Simulation summary

compound; space group; case; method; calculated smallest direct gap [eV]
lead cadmium telluride PbCdTe₂; R-3m; (11-20) surface, 8.8 Å thin film; hybrid DFT (HSE06); 1.582